Computed values

crystal	symmetry	system	theory	remark	result
diamond cubic Si	Fd-3m	substitutional calcium	DFT (r2SCAN)	-	distance from the Ca atom to its nearest neighbour, Si (charge -1) 2.75 Å; displacement of the Ca atom from the lattice site (charge -1) 1.09 Å; distance from the Ca atom to its nearest neighbour, Si (charge -2) 2.74 Å; displacement of the Ca atom from the lattice site (charge -2) 1.05 Å
GeSi3	P-4m2	Ca on Ge's site, an ordered alloy	DD-RSH-CAM	this charge state isn't settled	distance from the Ca atom to its nearest neighbour, Si (charge +1) 2.84 Å; displacement of the Ca atom from the lattice site (charge +1) 1.03 Å; distance from the Ca atom to its nearest neighbour, Si (charge 0) 2.84 Å; displacement of the Ca atom from the lattice site (charge 0) 1.07 Å; distance from the Ca atom to its nearest neighbour, Si (charge -1) 2.83 Å; displacement of the Ca atom from the lattice site (charge -1) 1.03 Å